With r²SCAN, we obtain for the (0 0 1) surface plane of orthorhombic InI<sub>2</sub> (Pnna, orthorhombic) (5.5 Å film) an ionization energy of 6.3 eV.